Calculations on B4 Pr1 Ru4 (P42/n, #86) with LDA yield a formation energy of -0.45 eV per atom.

With r²SCAN, we obtain for KCo<sub>2</sub>S<sub>2</sub> (I4/mmm, #139) a volume of 18.4 Å³ per atom.

With r²SCAN, we obtain for MgGa<sub>2</sub>N<sub>2</sub>(10-14) surface (R-3m, #166) a surface energy of 1.08 J/m².

With r²SCAN, we obtain for LiTaO2 (P63/mmc) a lattice thermal conductivity in its best direction at 300 K by the Boltzmann equation in r2SCAN of 36.02 W/(m K).

Calculations on Cu<sub>2</sub>InAlSeS<sub>3</sub>(01-1) surface (P1, #1) with r²SCAN yield a surface energy of 0.52 J/m².

Calculations on Rb<sub>2</sub>MgMnF<sub>6</sub> (Fm-3m, #225) with r2SCAN+U yield a density of 4.24 g/cm³ and an energy above competing phases of -1 meV/atom.

With r²SCAN, we obtain for half-Heusler TaCoSb(110) surface (no spin) a work function of 4.39 eV.

With the Bethe-Salpeter equation (on r2SCAN's bands), we obtain for ordered Zr<sub>0.25</sub>Ti<sub>0.75</sub>O<sub>2</sub> (I-42d, #122) (gap: G0W0) a binding energy of the lowest singlet exciton by the Bethe-Salpeter equation of 0.505 eV, a height of the first bright exciton above the lowest singlet of 367 meV, a total oscillator strength of the first bright exciton of 2.52 per nm³, a best-polarised oscillator strength of the first bright exciton of 3.8 per nm³ and a height of the lowest singlet exciton above the lowest triplet of 22.6 meV.

With r2SCAN+rVV10, we obtain for Ag<sub>3</sub>Sn (I4/mmm, #139) a magnetic moment of 0.00 μB per atom.

With r²SCAN, we obtain for Cs<sub>2</sub>LiTaO<sub>4</sub> (Cmc2<sub>1</sub>, #36) a density of 5.25 g/cm³, an energy above competing phases of 6 meV/atom and a cohesive energy of 5.30 eV/atom.

Calculations on NbOsSn (F-43m, #216) with r²SCAN yield a density of 11.07 g/cm³, an energy above competing phases of 73 meV/atom, a cohesive energy of 6.03 eV/atom and a states at Fermi level of 1.20 per eV per atom.

With r2SCAN+DMFT at 600 K with a fixed double counting, we obtain for FGaT (P6<sub>3</sub>/mmc, #194) (double counting: fixed, bands: r2scan, kelvin: 600) a resistivity's change with a tenth of the assumed scattering rate of 2 %, a paramagnet's power factor at 600 K by DMFT of 0.6 μW/(cm K²) and a paramagnet's electronic thermal conductivity at 600 K by DMFT of 4.9 W/(m K).

Calculations on CdZn<sub>3</sub>Sb<sub>8</sub>O<sub>16</sub> (C2, #5) with r2SCAN+rVV10 yield a density of 5.82 g/cm³, an energy above competing phases of 44 meV/atom and a cohesive energy of 4.11 eV/atom.

With Meep, on r2SCAN with the gap of HSE06, we obtain for beryllium telluride (F-43m, #216) an efficiency of a flat lens's zone at 532 nm of 73 %.

With r²SCAN, we obtain for TlSnF<sub>6</sub> (R-3, #148) a spin polarisation of the current, negative for the minority spin of 0.00 %, a lowest plasma frequency of any direction of 0.31 eV, a highest plasma frequency of any direction of 0.37 eV, a resistivity times mean free path of 597.1 10⁻¹⁶ Ω m², a resistivity times mean free path, along the best axis of 497.4 10⁻¹⁶ Ω m² and a resistivity times mean free path, along the worst axis of 663.6 10⁻¹⁶ Ω m².

Calculations on ZrMoGe<sub>4</sub> (P4/mmm, #123) with PBEsol yield a magnetic moment of 0.00 μB per atom.

With r2SCAN+rVV10, we obtain for tetragonal yttrium pyrogermanate a magnetic moment of 0.00 μB per atom.

Calculations on SrTcO<sub>3</sub> (Imma, #74) with Meep, on r2SCAN with the gap of HSE06 yield a wire-grid extinction ratio at 365 nm of 27.6 dB and a wire-grid transmittance at 365 nm of 65 %.

With r²SCAN, we obtain for La<sub>4</sub>MgW<sub>8</sub>O<sub>27</sub> (P-3c1, #165) a formation energy of -2.71 eV per atom.

With r2SCAN+rVV10, we obtain for Li3ScMo2Ir6 (P-3m1) a density of 14.04 g/cm³ and an energy above competing phases of 85 meV/atom.

With phonons alone in r2SCAN, at 300 K, we obtain for NbMo<sub>3</sub>N (P4/nmm, #129) (spin-orbit: if heavy) a phonon-limited resistivity at 300 K in r2SCAN, with any correction for spin-orbit coupling of 13.50 μΩ cm and a mean free path of electrons at 300 K in r2SCAN, with any correction for spin-orbit coupling of 20.5 nm.

With r²SCAN, we obtain for TbBO3 (R-3c) a volume of 12.1 Å³ per atom.

Calculations on VMo<sub>4</sub>GeB<sub>2</sub>(001) surface (I4/mcm, #140) with r²SCAN yield a work function of 4.50 eV.

With HSE06, we obtain for ScHO (Pnma, #62) a lattice thermal conductivity in its best direction at 300 K by the Boltzmann equation in HSE06 of 9.87 W/(m K).

With r2SCAN+U, we obtain for Cu<sub>3</sub>Mo<sub>2</sub>O<sub>9</sub> (Pnma, #62) a calculated least direct gap of 2.13 eV.

Calculations on Ti5PS4 (P-6m2) (spin-orbit: if heavy) with r²SCAN yield a phonon-limited resistivity at 300 K along the best direction in r2SCAN, with any correction for spin-orbit coupling of 42.37 μΩ cm, a ratio of the highest to the lowest resistivity by direction in r2SCAN, with any correction for spin-orbit coupling of 10.94, a phonon-limited resistivity at 77 K by Ziman's formula in r2SCAN, with any correction for spin-orbit coupling of 4.92 μΩ cm, a rise of the phonon-limited resistivity with temperature at 300 K in r2SCAN, with any correction for spin-orbit coupling of 0.410 % per K, a Drude lifetime of the electrons at 300 K in r2SCAN, with any correction for spin-orbit coupling of 17.0 fs and a plasma energy in r2SCAN, with any correction for spin-orbit coupling of 2.17 eV.

Calculations on the (311) surface of Cs2InSbCl6 (Fm-3m) with r2SCAN+rVV10 yield a surface energy of 0.19 J/m².

With Boltzmann equation in the hybrid HSE06, we obtain for B<sub>4</sub>As<sub>3</sub>P (I-42m, #121) (temperature: 300) a mean lattice thermal conductivity in HSE06 at 300 K of 360.1 W/(m K), a lattice thermal conductivity in its worst direction at 300 K by the Boltzmann equation in HSE06 of 339.70 W/(m K), a ratio of the best direction's lattice thermal conductivity to the worst's at 300 K by the Boltzmann equation in HSE06 of 1.09, a mean width of the phonons, as a share of their frequency, at 300 K by the Boltzmann equation in HSE06 of 0.10 % and a share of the lattice thermal conductivity that is tunnelling between modes at 300 K by the Boltzmann equation in HSE06 of 0.00 %.

Calculations on Ca<sub>2</sub>NiN<sub>2</sub> (I4/mmm, #139) (double counting: following, bands: r2scan, kelvin: 600) with r2SCAN+DMFT at 600 K yield a resistivity's change with a tenth of the assumed scattering rate of 38 % and a paramagnet's electronic thermal conductivity at 600 K by DMFT of 4.6 W/(m K).

With r²SCAN, we obtain for Sc<sub>6</sub>AsSe<sub>5</sub>(10-1) surface (C2/m, #12) a surface energy of 0.55 J/m².

Calculations on ScZrFe<sub>4</sub> (F-43m, #216) with PBEsol yield a phonon-limited resistivity at 300 K along the best direction of 20.21 μΩ cm, a mean spin polarisation of a current that phonons alone scatter of -18 %, a size of the mean spin polarisation of a current that phonons alone scatter of 18 % and a largest spin polarisation along any direction of a current that phonons alone scatter of 18 %.

Calculations on Hf<sub>2</sub>AlSi<sub>2</sub>(110) surface (Immm, #71) with r²SCAN yield a surface energy of 1.49 J/m².